WC-type molybdenum monophosphide, under 10 GPa pressure; PBEsol; lattice constant a: 3.158 Å; lattice constant c: 3.150 Å; density: 7.750 g/cm³; mean distance to the nearest neighbour: 2.409 Å; shortest distance from Mo to its first shell of neighbours: 2.409 Å; longest distance from Mo to its first shell of neighbours: 2.409 Å [expt.: MoP (P-6m2) at ambient pressure: density 7.34 g/cm³; MoP (hP2, P-6m2) at ambient pressure: a = 3.23 Å]
Hf6CN5 (C2/m), -0.8% uniaxial strain along [100]; r²SCAN; lattice constant a: 13.88 Å; lattice constant b: 3.209 Å; lattice constant c: 6.409 Å; density: 13.77 g/cm³; mean distance to the nearest neighbour: 2.234 Å; shortest distance from Hf to its first shell of neighbours: 2.215 Å